{"compound": "PtAu4H", "space_group": "R-3m", "method": "r²SCAN+D4", "net magnetization [μ_B/atom]": 0.00}
{"compound": "Cs5Mg2Bi3", "space_group": "Cmcm", "system": "temperature: 300", "method": "Boltzmann equation in PET-MAD, on a structure that the potential relaxed and DFT didn't", "relative weight of the Wigner coherence term in κ_lat at 300 K (BTE with an ML interatomic potential) [%]": 24.56, "fraction of the scattering of heat-carrying phonons arising from four-phonon (4ph) processes at 300 K in a Boltzmann transport calculation with a machine learning interatomic potential (MLIP) [%]": 18.8, "phonon MFP at 50% of cumulative κL at 300 K from the Boltzmann transport equation with an MLIP [nm]": 7.8, "κ_lat (a axis, 300 K, MLIP-BTE) [W/m-K]": 0.28, "b-axis lattice thermal conductivity at 300 K (machine-learned interatomic potential, phonon BTE) [W/m-K]": 0.30, "c-axis κ_lat at 300 K from Boltzmann transport with a machine-learned force field [W/m-K]": 0.55}